Calculated properties

Formula & Case & Theory & Remark & Result \\
\hline
isolated neutral Mn–W diatomic system & state: lowest found, ratio: interaction energy / unscreened nuclear repulsion energy & scalar-relativistic r²SCAN & not checked against measurements; lacks spin-orbit coupling, which matters here & φ(r = 1.6 Å) 0.000112; φ(r = 1.8 Å) -4.04e-05; φ(r = 2 Å) -0.000101 \\
H-passivated Si(110) & neutral Ge atom on Si's site, 1.25 nm² supercell & rev-vdW-DF2//r²SCAN+rVV10 & r2SCAN+rVV10 missed its lab check & energy change on moving the atom from the sixth layer to the top layer 0.11 eV; E_seg(6→2), negative = favourable -0.01 eV; 6th-to-3rd-layer segregation energy, negative when segregation is favoured 0.00 eV; segregation energy from the sixth to the fourth atomic layer, negative if favourable 0.00 eV \\
bare C54-phase TiSi₂(001) & surface Si atom (bonded to H, Si and 4 Ti; level with the adsorbate-free surface's top heavy atom) beside reacted trisilylamine (split into H8NSi3 (on Si and Ti) and H (on Si and Ti)), coverage 0.64 × 10¹⁴ cm⁻² & RPBE ΔSCF on r²SCAN+rVV10 geometries & its lab check passed, but had no case like this; the thin slab distorts; the surface is metastable, as it has a lower form; other products may be lower & Si 2p3/2 core-level binding energy relative to E_F (calibrated against one experimental peak) 99.55 eV; Si 2p3/2 chemical shift referenced to the substrate's own Si 2p3/2 line 0.47 eV \\
hydroxylated m-ZrO₂(1̄11) surface (4.5 bridging OH/nm²) & H2O adsorbed on a full inhibitor layer of bis(dimethylamino)dimethylsilane (bound by SiMe2(NMe2)2 + H* → SiC4H12N* + C2H7N; 2.3 per nm²), surface cell area 1.33 nm² & transition-state theory on rev-vdW-DF2//r²SCAN+rVV10 & r2SCAN+rVV10 missed its lab check on layers' densities and losses & Arrhenius E_des for intact molecular desorption at 250 °C 0.79 eV; log10[k_des,mol (s⁻¹)] at 150 °C 7.2; log10[k_des,mol (s⁻¹)] at 250 °C 9.0; log10[k_des,mol (s⁻¹)] at 350 °C 10.2; log10[k_des,mol (s⁻¹)] at 450 °C 11.1 \\
gaseous TaCl(NMe2)⁺ & triplet, cation of: chloro(dimethylamido)tantalum & B2GP-PLYP-D3(BJ)//ωB97X-D3(BJ) & the singlet is spin-contaminated, so the true gap may differ much; a ground state's spin is unsure & electronic energy difference (singlet minus triplet) 0.07 eV \\
Pt(MeCp)Me3 adsorbed on bare Ir(111) & 0.98 intact molecules per nm² & r²SCAN+rVV10 & - & Bader charge on the adsorbate (net, positive for electron loss) 0.09 e; ΔΦ -1.94 eV \\
seventh transition state in the aqueous cleavage of the Si-N bond of Si(OSiH3)(NH2)2-NHSiH3 (a cluster model of silicon oxynitride) by water (helped by H3PO4) & 3 further explicit waters, etchant at 1 mol/L, associative path; at this point: H transfer & ωB97M-V/SMD//B3LYP-D4 & - & Wiberg bond order between the central Si and the leaving N 0.46; q_IAO(central Si) 1.80 e; IAO-derived partial atomic charge on the N being displaced -0.94 e \\
gas-phase dissociative electron attachment e⁻ + RhMe(CO) → RhMe⁻ + CO & - & PBE0-D3(BJ)//ωB97X-D3(BJ) & not checked against measurements & thermochemical threshold E_th(0 K) 1.34 eV \\
clean a-HfO₂ & etch step *OH + *OH → *O + H2O(g) (H2O forming from OH and a neighbouring OH; once the site has reacted with 2 HCl), 1.19 nm² supercell & rev-vdW-DF2//r²SCAN+rVV10 & not checked against measurements; a better way to the gas may need less; one patch of a glass that a learned potential made; the initial surface may have a lower form & overall barrier including desorption (largest rise from any state to a later one) 1.93 eV \\
gas-phase ligand exchange SiH3N(CH3)2 + SiH3N(CH3)2 → SiH2(N(CH3)2)2 + SiH4 & - & ωB97M-V//ωB97X-D3(BJ) & not checked against measurements & heat of reaction ΔH at 298 K -26.3 kJ mol⁻¹; ΔG_rxn (100 °C, 1 bar) -12.3 kJ mol⁻¹; ΔG_rxn (200 °C, 1 bar) -7.8 kJ mol⁻¹; ΔG_rxn (300 °C, 1 bar) -3.2 kJ mol⁻¹; ΔG_rxn (400 °C, 1 bar) 1.5 kJ mol⁻¹ \\
gas-phase reaction Al(CH3CH(CH2)CH3)2Br → Al(CH3CH(CH2)CH3)Br + CH3CH(CH2)CH3 & - & a collision-limit estimate on ωB97M-V//PBE0-D3(BJ) with Lindemann falloff & not checked against measurements & decadic logarithm of the maximum rate coefficient in s⁻¹ at 300 °C in 100 Pa of N₂ -9.9 \\
Ga-Y co-doped wurtzite AlN with 12.5% Ga and 12.5% Y on the cation sites & zero stress, single Al₃₆Ga₆Y₆N₄₈ SQS, monodomain state & PBEsol & not checked against measurements & piezoelectric constant e33 1.72 C/m²; piezoelectric constant e31 -0.69 C/m²; piezoelectric constant e15 -0.40 C/m²; clamped-film piezoelectric coefficient e31,f -1.40 C/m² \\
SiCl₄ on amorphous Al₂O₃ bearing 7.2 nm⁻² F & 0.90 intact molecules per nm² & RPBE-D3//r²SCAN+rVV10 & not checked against measurements; one small patch, and a learned potential made the glass; the surface is metastable, as it has a lower form & E_ads (negative for stable adsorption) -0.53 eV \\
polar orthorhombic (Pca21) ZrO2 with Ca on 3.12% of the cation sites, compensating vacancies on 1.56% of the O sites and uncompensated vacancies on 3.12% of the O sites & stress-free, one quasi-random Zr31CaO61 cell & HSE06 & not checked against measurements & unit-cell edge length a 5.267 Å; unit-cell parameter b 5.059 Å; c-axis lattice constant 5.090 Å \\
bare copper(111) & reaction C4H9S* + NH3 → BuSH + NH2* at a full inhibitor layer of butanethiol (bound by BuSH → C4H9S* + ½ H2; 6.1 per nm²), surface cell area 1.48 nm² & RPBE//r²SCAN+rVV10 & r2SCAN+rVV10 missed its lab check on layers' densities and losses; a higher saddle may lie on the way & transition-state energy referenced to the reactants at infinite separation 2.55 eV \\
one added water molecule (whole or as two hydroxyls) in amorphous In-Ga oxide (In:Ga = 1:1) & - & HISS & a learned potential made the glass; not checked against measurements, and a related check on crystals missed & standard deviation over sites beside voids of the energy as two hydroxyls less that as the whole molecule 0.27 eV \\